Computed values

A two-dimensional crystal of rhombohedral MoS2 (thickness of 2 layers) was studied in r²SCAN (remark: doubtful), where its electron affinity equals 4.27 eV. As measured, MoS2 (P63/mmc) has an electron affinity of 4 eV.

A (100)-oriented surface of Co-Cu compound CoCu4 (C2/m, No. 12) (thickness t = 14.6 Å) was studied in PBEsol, where its average distance from each atom to its closest neighbor equals 2.462 angstrom, its film thickness (nucleus to nucleus) equals 13.66 angstrom and its shortest interatomic distance equals 2.441 angstrom.

Within PBEsol, the (100) surface of SnSi2Ge3 (I-4m2) (8.1 Å film, hydrogen-capped) is found to have a surface energy γ relative to the bulk crystal and gas-phase H2 of 0.286 J/m².

A two-dimensional crystal of Ge4STeSe2 was studied in revTPSS (remark: doubtful: it includes the strain energy of another functional's geometry), where its E_mix (reference: Ge4SSe3 and Ge4STe3 sheets of the same type) equals 11.11 meV per atom.

Within PBE, a (110)-oriented surface of Nb-Co-Al compound NbCo2Al (P4/mmm, No. 123) (thickness t = 7.9 Å) is found to have an electron work function of 4.44 eV.

Within PBE+D3(BJ), Bi2Sb4Te9 (P-3m1, No. 164) is found to have a computed HOMO-LUMO gap of 0.028 eV.

A two-dimensional crystal of InS (indium sulfide) (P6_3/mmc, No. 194) (thickness of 2 layers) was studied in MACE-MPA-0+D3(BJ) (machine-learned potential), where its cleavage energy E_cl equals 0.33 J/m².

A (010)-oriented surface of Ta2O5 (tantalum oxide) (Pmmn, No. 59) (thickness t = 6.5 Å) was studied in LDA, where its ionisation energy equals 5.78 eV.

Mg2Ag4SiGeTe8 (C2, No. 5) was studied in LDA (remark: doubtful: the gap is so narrow that the bands may be inverted), where its average electron effective mass equals 0.07 m0.

A slab model of the (311) surface of Rh (thickness ≈ 11 Å, Ru substituted for the outermost Rh) was studied in RPBE, where its electron work function equals 4.29 eV.

alpha-Ti (biaxially strained by +1.6% in the (0001) plane) was studied in PBE, where its electronic DOS in a window of about ±0.4 eV centered on the Fermi energy equals 1.225 states/eV per atom.

A (001)-oriented surface of rutile (TiO2) (thickness t = 5.8 Å) was studied in PBEsol, where its computed electronic band gap equals 2.81 eV. In experiments on bulk TiO2 (rutile, P42/mnm), the band gap is 3.03 eV (bulk).

The (11-20) surface of InAu2BiSb2 (R3m) (4.6 Å film) was studied in PBE, where its average distance from each atom to its closest neighbor equals 2.764 angstrom, its film thickness (nucleus to nucleus) equals 3.550 angstrom and its shortest interatomic distance equals 2.681 angstrom.

Within r²SCAN, a neutral Sc vacancy defect (site 2 of 3) in Sc5Al3N8 (scandium aluminum nitride) (C2/m, No. 12) (cell size N_atoms = 32) (remark: doubtful: the moment doesn't fit the electron count, so bands are partly filled on this k-mesh) is found to have a total magnetic moment per cell of 1.187 μB and a maximum local spin moment of 0.296 μB.

Within PBEsol, ZnSeO3 (Pnma, No. 62) is found to have a computed electronic band gap of 3.54 eV.

Li4Co3OF8 (Cm) was studied in r²SCAN, where its computed largest spacing between adjacent energy levels near the Fermi level equals 1.201 eV and its computed HOMO-LUMO gap equals 1.201 eV.